DFT results

## ReWCr10 [C2/m]
DFT (r2SCAN) results
remark: doubtful
density: 9.443 g/cm³
mean distance to the nearest neighbour: 2.554 Å
lattice constant a: 8.379 Å
lattice constant b: 5.936 Å
lattice constant c: 6.633 Å
β of the conventional cell: 108.4 °

## V3Cu2 [I4/mmm], under 6 GPa pressure
HISS results
volume: 12.1 Å³/atom

## open-framework Si (Si24) [Cmcm], +3.38% shear strain between [010] and [001]
spline MEAM (force field) results
lowest optical phonon at the zone centre (negative if imaginary): 67.25 cm⁻¹

## ordered Ga0.75Al0.25As0.75Sb0.25 [R3m]
hybrid DFT (HSE06) results
calculated smallest direct gap: 0.677 eV
hole mass (harmonic mean over directions): 0.160 m_e

## ordered Cd0.25Zn0.75Se0.75Te0.25 [Cm]
optB86b-vdW results
remark: doubtful: it includes the strain energy of another functional's geometry
formation energy: -0.53 eV/atom

## Sb2SO6 [C2/c]
DFT (r2SCAN) results
remark: doubtful: two programs disagree under PBEsol
lattice constant b: 4.716 Å
lattice constant c: 8.863 Å
β of the conventional cell: 112.1 °
mean distance from the Sb site to its 8 nearest neighbours: 2.634 Å

## AgYPd2 [P4/mmm]
r2SCAN+rVV10 results
density of states within about 0.2 eV of the Fermi level: 0.319 states/eV per atom
mean Fermi velocity: 5.626 10⁵ m/s

## TaTiGe [P-62m]
WC results
calculated band gap: 0.00 eV

## Hf2TaVS4Se4 [C2/m]
optB86b-vdW results
remark: doubtful: it includes the strain energy of another functional's geometry
formation energy: -1.19 eV/atom

## Ag2BiGaS4 [I-4]
DFT (r2SCAN) results
volume: 24.7 Å³/atom

## scheelite-type calcium tungsten oxide, (001) plane strained biaxially by +1.5%, remaining dimensions unchanged
DFT (r2SCAN) results
lowest optical phonon at the zone centre (negative if imaginary): 88.87 cm⁻¹
mean electronic relative permittivity: 3.533
long-wavelength refractive index (mean over directions): 1.880
birefringence (extraordinary less ordinary index): 0.009
measured: unstrained CaWO4 (scheelite, I41/a): electronic permittivity = 3.75 (along c), refractive index = 1.918 (at 589 nm), size of the birefringence = 0.017 (at 589 nm)

## TaTi2AlB [P4/mmm]
HSEsol results
calculated band gap: 0.00 eV